compound  case  method  remark  result
clean β-Si₃N₄(0001) surface  etch step SF6(g) → F (on 1 Si) + SF5 (on 1 N and 1 Si) (SF6 breaking its S-F bond), 1.50 nm² surface cell  rev-vdW-DF2//r²SCAN+rVV10  not checked against measurements; the surface is metastable, as it has a lower form  ΔE_ads prior to reaction (< 0 when bound) -0.19 eV; E_rxn (product minus isolated reactants) -4.05 eV
chlorine-passivated Si₀.₅Ge₀.₅(100)-2×1 surface with a single Cl bonded to every dimer atom  etch step (*Ge)(*Si)GeCl2 + H(g) → (*Ge)GeHCl2 + *Si• (H• breaking the Ge-Si back bond, from the Ge side; once the site has reacted with 1 Cl2), at a site with one Ge that starts bonded to Cl at 2.18, Cl at 2.27, Si at 2.44 and Ge at 2.52 Å, whose 2.44 Å bond breaks, 1.22 nm² cell  HSE06-D3(BJ)//r²SCAN+rVV10 with a ωB97M-V cluster correction  not checked against measurements; includes the strain of a crowded layer; one random arrangement of the alloy  ΔE_ads prior to reaction (< 0 when bound) 0.02 eV; E_rxn (product minus isolated reactants) -1.40 eV
amorphous AlF3  ligand transfer F* + BCl3 → Cl* + BFCl2, which hands Cl to a top Al atom (originally bonded to 5 F), 1.39 nm² cell  rev-vdW-DF2//r²SCAN+rVV10  not checked against measurements; one site of one small amorphous model  ΔE_ads before reaction (negative if bound) -0.58 eV; reaction energy at infinite separation of both reactants and products -0.23 eV; energy of the adsorbed product state with respect to the separated reactants -0.76 eV; desorption energy (E_des) of the gas-phase product 0.53 eV
AlN(10-10), with one NH2 on each top Al and one H on each top N  reaction N-AlMeCl* + NH2 → N-AlCl(NH2)* + Me (ligand's substitution by a radical; following N-H* + AlMe2Cl → N-AlMeCl* + CH4; the grafted Al is bonded to one N and one NH2 of the surface), 0.93 nm² cell  r²SCAN+rVV10  not checked against measurements; no other adsorption site was searched  ΔE_ads of the pre-reaction complex (negative when bound) -0.22 eV